Calculated properties

[PET-MAD-S 1.6 (machine-learned potential)] monoclinic HgIn4Se3 (P2/c, monoclinic): formation energy = -0.42 eV atom⁻¹
[MS1] CaV2O4 (Fd-3m): formation energy = -2.69 eV atom⁻¹
[HSE06] cubic GeOTi3 (Pm-3m, cubic) (remark: doubtful: it includes the strain energy of another functional's geometry): formation energy = -1.27 eV atom⁻¹
[PET-MAD-S 1.6+D3(BJ) (machine-learned potential)] tetragonal Al2HgPo4 (I-4, tetragonal): formation energy = -0.20 eV atom⁻¹
[mBEEF] rhombohedral Sb2SrTa (R-3m, rhombohedral): formation energy = -0.31 eV atom⁻¹
[r²SCAN+D3(BJ)] C2N2Te3 (Pnma): formation energy = 0.49 eV atom⁻¹
[TM] trigonal BGaP2 (P3m1, trigonal): formation energy = -0.11 eV atom⁻¹
[PBEsol] rhombohedral In2Si5 (R-3m, rhombohedral): formation energy = 0.32 eV atom⁻¹
[SG4] rhombohedral Ga2In5Sb7 (R3m, rhombohedral): formation energy = -0.01 eV atom⁻¹
[MS1] tetragonal Mg2Pb2SeTe3 (P-4m2, tetragonal): formation energy = -0.62 eV atom⁻¹
[HSE06] tetragonal Ca2O6RuZn (I4/m, tetragonal): formation energy = -1.81 eV atom⁻¹
[r2SCAN] tetragonal HgMgP4Si2 (I-4, tetragonal) (remark: doubtful: it includes the strain energy of another functional's geometry): formation energy = -0.32 eV atom⁻¹
[PBEsol] C3H9Br2IO (C2/c): formation energy = -0.31 eV atom⁻¹
[PBEsol] Hg5Se4Te (P3m1): formation energy = -0.17 eV atom⁻¹
[r2SCAN] monoclinic As6BIn5 (Pm, monoclinic): formation energy = -0.19 eV atom⁻¹
[LDA] tetragonal Ag2Au5Mn (I4/mmm, tetragonal): formation energy = 0.00 eV atom⁻¹
[r2SCAN] cubic Au4SnSr (F-43m, cubic): formation energy = -0.41 eV atom⁻¹
[r2SCAN] cubic PtSnU (F-43m, cubic): formation energy = -0.70 eV atom⁻¹
[r²SCAN-L] hexagonal TaZr5 (P-62m, hexagonal): formation energy = 0.09 eV atom⁻¹
[r²SCAN+rVV10] trigonal NbPb2S5Se (P3m1, trigonal): formation energy = -0.42 eV atom⁻¹
[PBEsol] monoclinic Mg2S3TeZn2 (Cm, monoclinic): formation energy = -0.98 eV atom⁻¹
[r2SCAN] monoclinic Au5K7O16Sb4 (P2, monoclinic): formation energy = -1.29 eV atom⁻¹
[vdW-DF-C09] monoclinic BaBiLaO6Sr (Cm, monoclinic) (remark: doubtful: it includes the strain energy of another functional's geometry): formation energy = -2.60 eV atom⁻¹
[MACE-MPA-0 (machine-learned potential)] orthorhombic C4NTi5 (Immm, orthorhombic): formation energy = -1.07 eV atom⁻¹
[PET-OMat-S (machine-learned potential)] orthorhombic Al2Fe3Si4 (Cmcm, orthorhombic): formation energy = -0.42 eV atom⁻¹
[vdW-DF2] C22H12S4 (P-1): formation energy = -0.11 eV atom⁻¹
[r²SCAN+D3(BJ)] tetragonal CuF6Zr (I4/m, tetragonal): formation energy = -3.16 eV atom⁻¹
[r²SCAN+D3(BJ)] monoclinic Se7Sn3TaTe (Pm, monoclinic): formation energy = -0.48 eV atom⁻¹
[WC] monoclinic Au2HgS3SeSi (Cm, monoclinic) (remark: doubtful: it includes the strain energy of another functional's geometry): formation energy = -0.21 eV atom⁻¹
[PBEsol] monoclinic As2W (C2/m, monoclinic): formation energy = 0.41 eV atom⁻¹
[PET-OMAD-S (machine-learned potential)] orthorhombic ScSe2 (Pmmn, orthorhombic): formation energy = -1.37 eV atom⁻¹
[MACE-MPA-0 (machine-learned potential)] tetragonal Ba2BrInO3 (P4/nmm, tetragonal): formation energy = -2.34 eV atom⁻¹